Simulation summary

PBEsol (partly with r2SCAN force constants) + T-matrix and Boltzmann transport predicts that a substitutional Mo impurity at the C site in 4H-CSi (4H polytype, hexagonal (h) C site, neutral, Mo relaxed off the site, like an interstitial beside a vacancy, 1e20 defects/cm³, averaged over directions) (remark: the same calculation in r2SCAN missed its lab check; from a small supercell, whose images affect the defect strongly) has a lattice thermal conductivity (LTC) at T = 200 K of 203 W/m-K, a lattice thermal conductivity (LTC) at T = 400 K of 97.1 W/m-K and a lattice thermal conductivity (LTC) at T = 600 K of 69.0 W/m-K.
r2SCAN + T-matrix and Boltzmann transport gives phosphorus vacancies in cubic AlP (charge +3, no free-carrier scattering, 1e20 defects/cm³) (remark: this method missed its lab check on dopants that give free carriers; the defect's scattering is probably a little low; a lower structure may have been missed; this charge state may not be the stable one) a lattice thermal conductivity (LTC) at T = 200 K of 49.0 W/m-K, a lattice thermal conductivity (LTC) at T = 400 K of 29.9 W/m-K and a lattice thermal conductivity (LTC) at T = 600 K of 22.5 W/m-K.
HSE06 (partly with r2SCAN force constants) + T-matrix and Boltzmann transport predicts that an Al interstitial defect in hexagonal GaN (charge +3, no free-carrier scattering, 1e20 defects/cm³, averaged over directions) (remark: the same calculation in r2SCAN missed its lab check on dopants that give free carriers; the defect's scattering is probably a little low) has a lattice thermal conductivity (LTC) at T = 200 K of 113 W/m-K, a lattice thermal conductivity (LTC) at T = 400 K of 62.2 W/m-K and a lattice thermal conductivity (LTC) at T = 600 K of 46.2 W/m-K.
r2SCAN + T-matrix and Boltzmann transport predicts that substitutional K in cubic diamond (C) (charge +1, 2 unpaired electrons, no free-carrier scattering, 1e20 defects/cm³) (remark: this method missed its lab check on dopants that give free carriers; leaves out scattering by the defect's spin or reorientation) has a lattice thermal conductivity (LTC) at T = 200 K of 1020 W/m-K, a lattice thermal conductivity (LTC) at T = 400 K of 451 W/m-K and a lattice thermal conductivity (LTC) at T = 600 K of 380 W/m-K.